Calculated properties

## Na₃CuFe₂O₆ [C2/m]
r2SCAN+U results
calculated least direct gap: 0.97 eV

## TiSnO₄ [Cmmm]
HSE06 results
calculated least direct gap: 3.43 eV

## CdZn3Te4 [P-43m]
HSE06 results
calculated least direct gap: 1.91 eV
density: 5.56 g/cm³
energy above competing phases: 10 meV/atom

## Co2V2O7 [P21/c]
r2SCAN+U results
calculated least direct gap: 2.57 eV